Simulation summary

1. Sr2TiMnO6 (I4/m): LDA max. atomic spin moment m_s 2.242 μB
2. (001) Fe2CoPd surface (Cmcm), 6.1 Å film: optB88-vdW (remark: doubtful: it includes the strain energy of another functional's geometry) surface energy per unit area 2.2 J m-2